First-principles data

r2SCAN meta-GGA predicts that Ag7Al (space group No. 123) has a lattice constant a of 4.093 Å and a lattice constant c of 8.106 Å.
MEAM (force field) gives TiV5 (space group Cmmm) a shear modulus (Hill average) of 76.80 GPa, a Young's modulus (Hill average) of 196.5 GPa, a Poisson's ratio (Hill average) of 0.279, a longitudinal speed of sound in a polycrystal of 6.571 km/s, a transverse speed of sound in a polycrystal of 3.637 km/s and an elastic Debye temperature of 495.6 K.
DFT (PBEsol) predicts that Ta5NbMo6 (space group No. 71) has a bulk modulus of 245 GPa.
DFT (PBEsol) predicts that Mg2Fe3P (space group No. 166) (remark: not the ground state) has a bulk modulus of 140 GPa.
HSE06 hybrid DFT gives the (110) CsBeCl3 surface (space group No. 12) (20.9-Å-thick slab) a mean distance to the nearest neighbour of 2.307 Å, a distance between the film's outermost nuclei of 19.68 Å and a shortest distance between two atoms of 1.948 Å.
HSE06 hybrid DFT predicts that a slab model of the (11-20) surface of ScInAl (around 14 angstroms thick, outermost aluminum swapped out for gallium) has a density of states within about 0.2 eV of the Fermi level of 0.365 states/eV per atom.
DFT-LDA gives CaCu3Sn4O12 (space group Im-3) (remark: doubtful: the run may have ended in a false, metastable or unconverged electronic or spin state) a largest spin moment on one atom of 0.000 μB.
BEEF-vdW gives MnCu2Ga (space group No. 225) (remark: doubtful: it includes the strain energy of another functional's geometry) a formation energy of 0.0 eV/atom.
HSE06 hybrid DFT gives the (001) BaIrGe surface (space group No. 198) (10.1-Å-thick slab) a calculated band gap of 0.0 eV.
HSE03 gives the (110) CoNiAs surface (space group No. 216) (7.6-Å-thick slab) (remark: doubtful: it includes the strain energy of another functional's geometry) a surface energy of 1.4 J/m2.
HSE06 hybrid DFT predicts that Sr3Bi2 (space group No. 167) has a lattice constant a of 8.570 Å, a lattice constant c of 21.85 Å, a density of 4.881 g/cm³, a mean distance to the nearest neighbour of 3.325 Å and a shortest distance between two atoms of 3.325 Å.
rVV10 predicts that an atomically thin sheet of ordered Sn0.75Ge0.25S0.25Se1.75 (space group No. 8) (layer count 1) has a hole mass (harmonic mean over directions) of 0.368 m_e.
PET-OMat-S (machine-learned potential) predicts that CuAg3Zn2Zr2Se8 (space group No. 5) has a volume of 26 Å³/atom.
PET-OMAD-S (machine-learned potential) gives In5NAs3Sb (space group R3m) a formation energy of 0.0 eV/atom.
MS-PBEl gives WAs2 (space group No. 12) a density of states within about 0.4 eV of the Fermi level of 0.392 states/eV per atom.
OFR2 predicts that the (100) Sc4TiN4 surface (space group No. 87) (13.9-Å-thick slab) has a work function of 2.4 eV.
r2SCAN meta-GGA predicts that a B substitutional on Ge in NaGaGeS4 (space group No. 82) (substitution level 1/4) has a net spin moment of the cell of 1 μB and a largest spin moment on one atom of 0.118 μB.
SOGGA11 predicts that a Sc substitutional on U in UNi2Al3 (space group No. 65) (substitution level 1/6) has a spin polarisation near the Fermi level of 7.74 % and a net spin moment of the cell of 1.466 μB.
DFT (PBEsol) gives the (010) PdNiGe2 surface (space group No. 11) (3.5-Å-thick slab) a surface energy of 1.3 J/m2.
HISS+SOC predicts that the (101) surface of Ca4SnP (space group P4/mmm) (12.3 Å film) has a work function of 2.1 eV.
r²SCAN+rVV10+SOC gives neutral N on the C site in Zr7C2N5 (space group No. 12) (42 atoms/cell) a density of states within about 0.4 eV of the Fermi level of 0.281 states/eV per atom.
r²SCAN+SOC gives a Ga substitutional on Zn (next to 4 S) in Cd4Zn2S5Te (space group No. 156) (substitution level 1/6) a calculated gap between filled and empty levels of 0.000 eV.
PBEsol+DMFT predicts that the (11-20) MnPtAl surface (space group No. 194) (6.4-Å-thick slab) has a largest lasting moment of a d shell in the paramagnet of 3.711 μB and a largest instantaneous moment of a d shell of 3.825 μB.
PBEsol+SOC gives NaMgIrH6 (space group F-43m) a calculated widest gap near the Fermi level of 3.282 eV and a calculated gap between filled and empty levels of 3.282 eV.